## SbGaAl2N4 (P3m1)
LDA results
density of states within about 0.2 eV of the Fermi level: 0.417 states/eV per atom